Calculated properties

Ba₂WAgO₆ (#12) | DFT-PBEsol | DOS within ~0.2 eV of EF: 0.237 states/eV per atom
Ta₂SnS₄Se₂ (#156), +2.4% equibiaxial strain in (0001), other strain components zero | vdW-DF-cx | DOS within ~0.2 eV of EF: 0.726 states/eV per atom
CaIn2 (P63/mmc) | DFT-r2SCAN | DOS within ~0.2 eV of EF: 0.124 states/eV per atom
YGe₃ (#63), 4 GPa | vdW-DF-cx | DOS within ~0.2 eV of EF: 0.301 states/eV per atom
BaZnIn (#12) | DFT-r2SCAN | DOS within ~0.2 eV of EF: 0.747 states/eV per atom
YGe₂ (#63), using the YSi₂ cell parameters | BEEF-vdW | DOS within ~0.2 eV of EF: 0.413 states/eV per atom
WCo₇ (#225), +1% (001) biaxial strain | DFT-r2SCAN | DOS within ~0.2 eV of EF: 0.904 states/eV per atom | spin polarization near EF: -49.06 % | highest spin magnetic moment among all atomic sites: 2.127 μ_B | orbital moment of the most magnetic element: 0.062 μ_B | strain energy: 1.118 meV per atom | direction-averaged in-plane stress σip (positive for tension): 1.649 GPa
AuTlTe₂ (#122) | DFT-PBEsol | DOS within ~0.2 eV of EF: 0.172 states/eV per atom
Ba2AuNiSb2 (P-6m2) | PBEsol+SOC | DOS within ~0.2 eV of EF: 0.672 states/eV per atom
rock-salt HgS (Fm-3m) | DFT-r2SCAN | DOS within ~0.2 eV of EF: 0.439 states/eV per atom | ⟨vF⟩: 5.204 10⁵ m/s | energy relative to the P3m1 phase: 148.7 meV per atom
NiAl (nickel monoaluminide) (#198) | WC | DOS within ~0.2 eV of EF: 0.351 states/eV per atom
Sr₄AuIn₃ (#25) | vdW-DF2 | DOS within ~0.2 eV of EF: 0.753 states/eV per atom
MnIrP (#189) | DFT-PBEsol | DOS within ~0.2 eV of EF: 0.496 states/eV per atom | spin polarization near EF: -64.47 % | arithmetic mean of the Voigt and Reuss shear moduli: 77.89 GPa | E_Hill: 210.1 GPa | elastic stiffness coefficient c11: 364.1 GPa | elastic stiffness coefficient c12: 229.7 GPa
AuCuIn₂Bi₄ (#156), +1% (0001) biaxial strain | N12 | DOS within ~0.2 eV of EF: 0.515 states/eV per atom
CaPtGa₆ (#123) | DFT-PBEsol | DOS within ~0.2 eV of EF: 0.309 states/eV per atom
Mg₂HfBiO₆ (#146), +2.4% (0001) biaxial strain | DFT-r2SCAN | DOS within ~0.2 eV of EF: 0.486 states/eV per atom | direction-averaged in-plane stress σip (positive for tension): 7.057 GPa